DFT results

Q: What does r2SCAN meta-GGA give for Cs₂PdPt₂S₄ (Fmmm, no. 69)?
A: The E_form is -0.90 eV atom⁻¹.

Q: What does r2SCAN meta-GGA give for Li₆SnGe₂O₉ (C2, no. 5)?
A: The E_form is -2.10 eV atom⁻¹.

Q: What does r2SCAN meta-GGA give for RbLi₃ZnO₃ (Cmme, no. 67)?
A: The E_form is -1.76 eV atom⁻¹.

Task: estimate the r2SCAN meta-GGA result for TbRhP (P-6m2).
Answer: E_form -1.37 eV atom⁻¹

Q: What does r2SCAN+rVV10 give for Rh3Si2Te4 (P21/c)?
A: The E_form is -0.50 eV atom⁻¹.

Task: estimate the r2SCAN meta-GGA result for HfRuP (P-62m).
Answer: E_form -1.14 eV atom⁻¹

Task: estimate the r2SCAN meta-GGA result for TiFeCo (Imma).
Answer: E_form -0.23 eV atom⁻¹

Task: estimate the r2SCAN meta-GGA result for Sb₃O₄Cl (P2/c, no. 13).
Answer: E_form -1.37 eV atom⁻¹

Task: estimate the r2SCAN meta-GGA result for cesium lithium tungstate (F4̄3m, no. 216).
Answer: E_form -2.42 eV atom⁻¹

Task: estimate the r2SCAN meta-GGA result for Hf₂Pd₃Au₃ (P4̄m2, no. 115).
Answer: E_form -0.69 eV atom⁻¹

Task: estimate the r2SCAN meta-GGA result for potassium pentafluorotellurate (P4/nmm, no. 129).
Answer: E_form -2.57 eV atom⁻¹

Task: estimate the r2SCAN meta-GGA result for AuBe71 (P-62m).
Answer: E_form 0.00 eV atom⁻¹

Q: What does r2SCAN+rVV10 give for Pt₃In₃Ga₄ (Im3̄m, no. 229) (spin-restricted)?
A: The E_form is -0.54 eV atom⁻¹.

Q: What does r2SCAN meta-GGA give for LaPdAs (P6₃/mmc, no. 194)?
A: The E_form is -1.40 eV atom⁻¹.

Task: estimate the r2SCAN+rVV10 result for CsCl-type VFe.
Answer: E_form -0.06 eV atom⁻¹

Q: What does r2SCAN meta-GGA give for ScTiN₂ (Fd3̄m, no. 227)?
A: The E_form is -2.07 eV atom⁻¹.

Q: What does r2SCAN meta-GGA give for BaPt (P6₃/mmc, no. 194)?
A: The E_form is -0.90 eV atom⁻¹.

Q: What does r2SCAN+rVV10 give for niobium dioxide bromide (P2₁/m, no. 11)?
A: The E_form is -2.37 eV atom⁻¹.

Q: What does r2SCAN+rVV10 give for CsTl₄Cl₅ (P4/m, no. 83)?
A: The E_form is -1.43 eV atom⁻¹.

Q: What does r2SCAN meta-GGA give for GdNiAl₂ (Cmcm, no. 63)?
A: The E_form is -0.64 eV atom⁻¹.

Task: estimate the r2SCAN meta-GGA result for CuZr4S8 (R-3m) (no spin).
Answer: E_form -1.59 eV atom⁻¹

Task: estimate the r2SCAN meta-GGA result for Y₃AsS₃ (Pm3̄m, no. 221).
Answer: E_form -2.10 eV atom⁻¹

Q: What does DFT (PBE) give for Nb₃S₇ (P6̄, no. 174)?
A: The E_form is -0.82 eV atom⁻¹.

Task: estimate the r2SCAN meta-GGA result for CsZnSnF₅ (P1̄, no. 2).
Answer: E_form -2.62 eV atom⁻¹